DFT results

We ran r²SCAN on the (111) surface of Gd4MgRh (space group F-43m) (ending in 3 Gd over Mg3Rh) and found that its work function φ is 3.40 eV.
We ran DD-RSH-CAM on a magnesium antisite on the aluminum site (MgAl) in AlLa₃MgS₇ (space group No. 173) and found that its E(-/+) - E_VBM is 0.87 eV and its E_CBM - E(-/+) is 2.88 eV.
We ran HSE06 on the (0001) surface plane of 2H-tungsten(IV) telluride (outermost layer Te, subsurface W, from the bulk band edges) and found that its electron affinity is 3.64 eV.
When the (10-10) surface of HfMnGe (space group P-62m) (ending in Hf over Ge) is calculated with r²SCAN, the directionally averaged tensile surface stress is 0.4 N/m.
We ran r²SCAN on a substitutionally disordered alloy of MoₓNb₁₋ₓSi₂ (x = 0.476) (space group No. 180) and found that its heat of formation is -0.48 eV per atom.
When the (10-11) surface of AgScSe2 (space group P-3m1) (ending in half a plane of Ag over Se, from the bulk band edges) is calculated with HSE06, the electron affinity is 4.22 eV.
When interstitial O in In2TiO5 (space group Pnma) is calculated with r2SCAN with HSE06 band edges, the E(+/2+) - E_VBM is 0.63 eV, the E_CBM - E(+/2+) is 3.06 eV, the E(0/+) - E_VBM is 1.46 eV, the donor ionization energy (0/+) is 2.23 eV, the E(2-/0) - E_VBM is 2.33 eV and the E_CBM - E(2-/0) is 1.36 eV.
When a tellurium-site vacancy (VTe) in BiO₄Te (space group No. 5) is calculated with HSE06 (remark: further charges may be stable), the E(2-/-) - E_VBM is 1.99 eV and the E_CBM - E(2-/-) is 1.75 eV.
When the tantalum-silicon pair (TaZr–SiZr) in baddeleyite (zirconium(IV) oxide) is calculated with HSE06 (remark: some electrons of Si_Zr–Ta_Zr(-2) may be the host's own), the total magnetic moment in charge state -2 is 1 μ_B.
We ran HSE06 on Mg on In's site in InAl7N8 (space group Cm) (remark: further charges may be stable) and found that its E_ZPL (electron capture, initial charge 0) is 3.92 eV, its lattice relaxation energy for electron capture by the 0 charge state is 0.65 eV, its average vibrational quantum for electron capture by a centre of charge 0 is 72 meV, its lower bound to the Huang-Rhys S factor for electron capture at a centre in charge state 0 is 9.0, its classical barrier for electron capture by multiphonon emission at a center of charge 0 is 4.13 eV and its emission maximum assuming radiative electron capture by a center of charge 0 is 3.27 eV.
When an arsenic dopant on a silicon site (AsSi) in chalcopyrite BeP₂Si is calculated with r2SCAN with HSE06 band edges, the E(0/+) - E_VBM is 1.50 eV and the donor ionization energy (0/+) is 0.37 eV.
When the (100) surface plane of CFLaN₂ (space group No. 63) (outermost layer CFLaN2, subsurface CFLaN2) is calculated with r²SCAN, the vertical relaxation of surface carbon (negative towards the centre of the slab) is 0.09 angstrom, the vertical relaxation of surface nitrogen (negative towards the centre of the slab) is 0.07 angstrom, the vertical relaxation of surface lanthanum (negative towards the centre of the slab) is -0.23 angstrom and the vertical relaxation of surface fluorine (negative towards the centre of the slab) is -0.18 angstrom.
We ran RPA+ on r2SCAN's orbitals on B migration by the interstitial mechanism in YOF (rhombohedral, charge +3) (remark: In r2SCAN a form with the displaced host atom further from the guest, or the host further rearranged, lies up to 0.2 eV below the lowest compact form; In r2SCAN the search met a form with two or more host atoms on other elements' sites, 1.2 eV under the path's top; this method missed its lab check) and found that its hopping barrier within the (0 0 1) plane is 1.02 eV.
When an antimony-site vacancy (VSb) in double perovskite O₆SbSr₂Y is calculated with r2SCAN with HSE06 band edges (remark: further charges may be stable), the E(2+/3+) - E_VBM is 0.95 eV, the E_CBM - E(2+/3+) is 4.83 eV, the E(+/2+) - E_VBM is 1.74 eV, the E_CBM - E(+/2+) is 4.03 eV, the E(-/+) - E_VBM is 1.92 eV and the E_CBM - E(-/+) is 3.85 eV.
When Ca vacancy in CaZnO2 (space group Pna21) is calculated with r2SCAN with HSE06 band edges, the full width at half maximum of the emission band at 300 K for electron capture at charge -1 is 0.56 eV.
When the vacancy-boron pair (VAs–BGa) in zinc-blende gallium monoarsenide is calculated with HSE06 (remark: the host may rearrange around B_Ga–v_As(-1); B_Ga–v_As can rearrange into a lower defect), the metastable acceptor ionization energy (-/0) is 0.96 eV and the metastable E_CBM - E(-/0) is 0.39 eV.